Computed values

Calculations on YScCu (space group I4mm, #107) with SevenNet-l3i5 (machine-learned potential) yield a GH of 18.98 GPa, a polycrystalline Young's modulus (Hill) of 50.88 GPa, an elastic stiffness coefficient c11 of 91.47 GPa, an elastic stiffness coefficient c12 of 29.55 GPa, an elastic stiffness coefficient c13 of 40.94 GPa and an elastic stiffness coefficient c33 of 72.67 GPa.

With PET-MAD-S 1.6 (machine-learned potential), we obtain for NbV3W2 (space group P3m1, #156) a GH of 51.28 GPa, a polycrystalline Young's modulus (Hill) of 140.0 GPa, a highest zone-center phonon frequency of the computed cell of 258.5 cm⁻¹, a formation energy referenced to the P-3m1 phases of V2W and Nb2W of 27.39 meV/atom, a Poisson's ratio (Hill) of 0.365 and a vL (polycrystal) of 4.654 km/s.

Calculations on AlZr3Ti2 (space group P4/mmm) with EAM (force field) yield a GH of 24.26 GPa, a polycrystalline Young's modulus (Hill) of 66.86 GPa, an elastic stiffness coefficient c11 of 142.3 GPa, an elastic stiffness coefficient c12 of 58.85 GPa, an elastic stiffness coefficient c13 of 86.33 GPa and an elastic stiffness coefficient c33 of 90.39 GPa.

Calculations on Li2ScAlO4 (space group I-42m, #121) with PET-OMAD-S (machine-learned potential) yield a GH of 45.06 GPa, a polycrystalline Young's modulus (Hill) of 116.1 GPa, an elastic stiffness coefficient c11 of 158.0 GPa, an elastic stiffness coefficient c12 of 97.56 GPa, an elastic stiffness coefficient c13 of 70.80 GPa and an elastic stiffness coefficient c33 of 88.74 GPa.